MACE-MPA-0 (machine-learned potential) gives a sheet of BiSb3Se3Te3 (in-plane ε_xx = ε_yy = -1.2%) an energy relative to the unstrained cell of 1.912 meV/atom and a mean in-plane stress, positive in tension of -0.830 N/m.
SevenNet-l3i5 (machine-learned potential) gives CeAlGe in I41md (-3% uniaxial strain along [100]) a volume of 22 Å³ per atom.
GGA-PBE gives orthorhombic TiGe2O6 in C222 (remark: doubtful: it includes the strain energy of another functional's geometry) a formation energy of -2.0 eV per atom.
GGA-PBE predicts that Li2CaSiO4 in I-42m (at 7.5 GPa) has a hole mass (harmonic mean over directions) of 1.775 m_e.
GGA-PBEsol gives Ga2PAs in Pmn21 (+2% biaxial strain in the (001) plane, other dimensions held) (remark: without LO-TO splitting) a highest zone-center phonon frequency of 346 cm⁻¹.
PET-OMat-S (machine-learned potential) predicts that CrTiNbN3 in P3m1 (-1% biaxial strain in the (0001) plane) has an energy relative to the unstrained cell of 2.384 meV/atom and a mean in-plane stress, positive in tension of -2.844 GPa.
GGA-PBEsol gives tetragonal Pb2ZrSnO6 in P4mm a formation energy of -2.0 eV per atom.
rev-vdW-DF2 predicts that CdI2-type hafnium(IV) selenide has a volume of 25 Å³ per atom.